First-principles data

[r2SCAN] Sc4RhCu2Ag (R-3m): partial DOS of Sc 3d states at EF per eV and Sc atom = 0.82, partial DOS of Rh 4d states at EF per eV and Rh atom = 0.27, partial DOS of Cu 3d states at EF per eV and Cu atom = 0.14, partial DOS of Ag 4d states at EF per eV and Ag atom = 0.073
[r²SCAN+rVV10] C9H8O (P21/c, monoclinic): m*_DOS (electrons) = 6.6 m0, effective density of states in the conduction band at room temperature = 4.3e+20 per cm³, gap to the next-higher conduction band = 0.00 eV, hole effective mass mp* = 7.5 m0, valence-band density-of-states effective mass = 5.4 m0, effective valence band density of states (300 K) = 3.2e+20 per cm³
[r²SCAN+rVV10] ScGeSe3 (Cmc21, orthorhombic) (remark: elastically unstable): elastic stiffness C11 = 102 GPa, elastic stiffness C12 = 15.6 GPa, elastic stiffness C13 = 28.8 GPa, elastic stiffness C22 = 40.1 GPa, elastic stiffness C23 = 16.6 GPa, elastic stiffness C33 = 100 GPa
[r2SCAN] Fe5Rh6Pt (Cmmm): site-resolved magnetic moment (Pt) = 0.30 Bohr magnetons
[r2SCAN] ScMnCoSi2 (I-4m2, tetragonal): mean Sc Bader volume = 10.9 Å^3, mean Mn Bader volume = 12.1 Å^3, mean Co Bader volume = 13.8 Å^3, mean Si Bader volume = 17.2 Å^3
[r2SCAN] Ta4GaSiC2 (P-6m2, hexagonal): mean atoms-in-molecules (AIM) charge on Ta = 1.41 e, mean atoms-in-molecules (AIM) charge on Ga = -0.71 e, mean atoms-in-molecules (AIM) charge on Si = -0.96 e, mean atoms-in-molecules (AIM) charge on C = -1.99 e
[r2SCAN] BaNiCuSb2 (I-4m2, tetragonal): mean Ba Bader volume = 26.3 Å^3, mean Ni Bader volume = 16.5 Å^3, mean Cu Bader volume = 15.8 Å^3, mean Sb Bader volume = 29.0 Å^3
[r²SCAN+rVV10] WMoTe2Se2 (P3m1): ΔEf = -0.41 eV/atom
[r2SCAN] KBiCu2S3 (P-1, triclinic): band gap pressure coefficient = -14.7 meV/GPa, theoretical band gap volume deformation potential = 0.50 eV, theoretical dE_g^dir/d ln V = 0.50 eV, bulk modulus −V(∂P/∂V) = 33.7 GPa
[r²SCAN+rVV10] zirconium tetrachloride (P2/c, monoclinic): E(VB) − E(VB−1) = 0.00 eV
[r2SCAN] Y2Cu3ZnGe4 (P-4m2, tetragonal): minimum copper–germanium bond distance d_min = 2.34 Å, minimum zinc–germanium bond distance d_min = 2.50 Å, minimum yttrium–germanium bond distance d_min = 3.08 Å
[r²SCAN+rVV10] K2HfTeSe2 (Cmcm, orthorhombic): mean K Bader volume = 23.2 Å^3, mean Hf Bader volume = 15.2 Å^3, mean Te Bader volume = 58.7 Å^3, mean Se Bader volume = 38.3 Å^3
[r²SCAN+rVV10] Ba6Rh2AsBr3 (C2/m, monoclinic): occupation n_5p per Ba atom = 6.0, occupied Ba 5p band center relative to the valence band maximum = -13.08 eV, occupation n_4d per Rh atom = 9.2, occupied Rh 4d band center relative to the valence band maximum = -0.69 eV, occupation n_4s per As atom = 1.8, occupied As 4s band center relative to the valence band maximum = -8.63 eV
[r2SCAN] ZrGa3 (Pm-3m, cubic): 450 nm reflectance = 60 %, 550 nm reflectance = 54 %, 633 nm reflectance = 61 %, 650 nm reflectance = 62 %
[r2SCAN] langasite-type Sr3Al3NbSi2O14: EFG Vzz (Sr) = 3.71 ×10²¹ V/m², η of the EFG at Sr = 0.07, Sr quadrupolar coupling magnitude = 27.4 MHz, maximum strontium nuclear quadrupole resonance (NQR) frequency = 4.56 MHz, EFG Vzz (Al) = -2.21 ×10²¹ V/m², η of the EFG at Al = 0.05
[r²SCAN+U] V2SbO6 (P42nm, tetragonal): effective mass of holes in the a–b plane = 1.8 m0
[r²SCAN+rVV10] GaSnSe2 (I4/mcm, tetragonal): elastic stiffness C11 = 68.3 GPa, elastic stiffness C12 = 32.4 GPa, elastic stiffness C13 = 18.0 GPa, elastic stiffness C33 = 89.2 GPa, elastic stiffness C44 = 10.9 GPa, elastic stiffness C66 = 8.2 GPa
[r2SCAN] Ni4CuAl3 (P4/mmm, tetragonal): real part of the dielectric function at 633 nm = -5.9, ε2 at 633 nm = 12
[r2SCAN] CePaN2Te (I4mm, tetragonal): occupation n_5p per Te atom = 4.5, occupied Te 5p band center relative to the valence band maximum = -3.14 eV
[r²SCAN shifted to the HSE06 gap] RbAg(SeO4)2 (C2/m): theoretical absorption onset relative to the band gap = 0.05 eV, direct absorption edge (α = 10 μm⁻¹) = 2.41 eV, direct absorption coefficient at 589 nm = 0.00 per μm, maximum theoretical PV efficiency for a 0.5-micrometer-thick absorber (direct absorption only) = 17.7 %
[r2SCAN] Ca3Mg2Cu2P4 (P-3m1, trigonal): G = 51.2 GPa, modulus of elasticity = 124 GPa, lateral contraction ratio ν = 0.21, theoretical density = 3.22 g/cm3, bulk modulus −V(∂P/∂V) = 69.2 GPa, universal elastic anisotropy index = 0.13
[r2SCAN] Y3Au4Sn4 (Immm, orthorhombic): real part of the dielectric function at 633 nm = 3.7, ε2 at 633 nm = 23
[r2SCAN] Ca5Ni3 (I4/mcm, tetragonal): elastic stiffness C11 = 62.5 GPa, elastic stiffness C12 = 23.9 GPa, elastic stiffness C13 = 28.8 GPa, elastic stiffness C33 = 54.3 GPa, elastic stiffness C44 = 15.9 GPa, elastic stiffness C66 = 21.1 GPa
[r2SCAN] Pt9Al2Sn (P4/mmm, tetragonal): real part of the dielectric function at 633 nm = 6.5, ε2 at 633 nm = 45